First-principles data

With r2SCAN+rVV10, we obtain for Ca1 Ni1 Rh1 Si2 (I4̄m2, No. 119) a formation energy of -0.82 eV per atom.

With PET-OMat-S (machine-learned potential), we obtain for Li2AlGaTeSe3 (P1) a formation energy of -0.92 eV per atom.